Simulation summary

Crystal; Symmetry; System; Theory; Net spin on all the Al atoms [electrons]; Net spin on all the N atoms [electrons]; Net spin on all the Si atoms [electrons]
wurtzite AlN; P63mc; Si on Al's site next to a vacancy of N, charge +1, spin 1/2, about Cs symmetry; HSE06 hybrid DFT; 0.38; 0.28; 0.34